Computed values

r2SCAN+U gives a randomly mixed alloy of Ni$_x$Mn$_{1-x}$O (x = 0.25) [Fm$\bar{3}$m] a V/N of 10.5 Å³ per atom.